orthorhombic Ba4In6O13 (Iba2); r2SCAN shifted to the HSE06 gap; refractive index at 589 nm (along a) 2.07; refractive index at 589 nm (along b) 2.14; refractive index at 589 nm (along c) 2.08